Simulation summary

AlH2(hfac) adsorbed on Al/Cu-terminated η2-CuAl(001) (axes b < c < a), hfac: hexafluoroacetylacetonate / rev-vdW-DF2 / longest Al-O bond length within the adsorbate: 1.97 Å / longest O-C bond length within the adsorbate: 1.45 Å / longest C-C bond length within the adsorbate: 1.52 Å / longest C-F bond length within the adsorbate: 1.37 Å